r2SCAN+rVV10//rev-vdW-DF2 predicts that Mo(N(CH3)2)3 adsorbed on Mo/Si-terminated tetragonal MoSi2(110) (remark: the same calculation in rev-vdW-DF2 missed its lab check) has a formation energy ΔEf with respect to solid molybdenum and gaseous CH4, NH3 and H2 of 4.10 eV.
r²SCAN predicts that W on Si's site near the interface of SiO2 on Si(001) (model 3) (1.4 Å into the amorphous SiO2 from interface 2, at a site bonded to 4 O, Fermi level at the VBM of Si, against bcc W and Si) (remark: one site in one model; not checked against measurements) has a defect formation energy in charge state +1 of 4.88 eV and a defect formation energy in charge state 0 of 4.83 eV.
r2SCAN+rVV10//rev-vdW-DF2 gives C2H5 adsorbed on Al-terminated D023-ZrAl3(110) (remark: the same calculation in rev-vdW-DF2 missed its lab check) an E_f (vs. CH4(g), H2(g)) of 1.09 eV.
RPBE//rev-vdW-DF2 predicts that atomic H adsorbed on Rh(211) precovered with 10.3 B per nm² (1.07 nm² cell) (remark: the same calculation in rev-vdW-DF2 missed its lab check on clean surfaces) has a formation energy relative to H2(g) of -0.55 eV and a change in adsorption energy relative to the clean surface (positive = weaker binding) of -0.12 eV.